DFT results

Crystal, Space group, System, Theory, Result, experiment
vanadium niobium carbide (V₄NbC₅), I4/mmm, -, PBE, volume per atom 10 Å³ per atom, -
Zr2NbN3, P-3m1, +2.4% biaxial strain in the (11-20) plane, PBE, a 3.257 angstrom; lattice parameter c 8.012 angstrom; ρ 7.309 g/cc; average nearest-neighbor distance 2.267 angstrom; shortest Nb nearest-neighbour distance 2.249 angstrom; maximum first-shell bond length around niobium 2.293 angstrom, -
calcium orthostannate, Pbam, -1% uniaxial strain along [001], PBE, min. optical phonon freq. at Γ (imag. as negative) 100.2 cm-1, -
Cr₂ZrCN₂, I4mm, -, PBEsol, net magnetic moment μ 0.6 μB per atom, -
TaSbO₅, P1, P1 order with 67% unlike pairs, r2SCAN, formation energy per atom -2.2 eV atom⁻¹, -
Au₁₀CdSn intermetallic, C2, -, PBEsol, volume per atom 18 Å³ per atom, -
CoPt2Si6, I4/mmm, -, PBE, volume per atom 15 Å³ per atom, -
zirconium tantalum carbide (ZrTaC₂), P4/mmm, -, PBEsol, bulk modulus K 289 GPa, -
bismuth manganese telluride (BiMnTe₃), C2/m, -, rev-vdW-DF2, mean bond length between the Te site and its 2 nearest neighbours 2.682 angstrom, -
AgCo₃ intermetallic, Pmmm, -, EAM (force field), min. optical phonon freq. at Γ (imag. as negative) 114.2 cm-1, -
Pd₃Ag₂CuSn₂ intermetallic, Pmm2, -, r2SCAN, density of states N(E) averaged over approximately EF ± 0.2 eV 0.349 states/eV per atom, -
SnGe2, I4/mmm, -, PBEsol, volume per atom 21 Å³ per atom, -
FeCoPtNi intermetallic, Pmmm, "+2.4% biaxial strain in the (010) plane, other dimensions held", LDA, computed bandgap 0.0 eV, -
ordered Ta₀.₅Nb₀.₅P, Imm2, +1% biaxial strain in the (001) plane, PET-MAD-S 1.6 (machine-learned potential), volume per atom 16 Å³ per atom, -
copper lead tin telluride (Cu₂PbSnTe₄), I-4, +1.6% biaxial strain in the (100) plane, PBEsol, volume per atom 32 Å³ per atom, -
niobium dioxide, Fm-3m, -, MACE-MPA-0 (machine-learned potential), formation energy per atom -2.4 eV atom⁻¹, "NbO2 (tetragonal, I41/a): formation enthalpy = -807 kJ/mol (298 K)"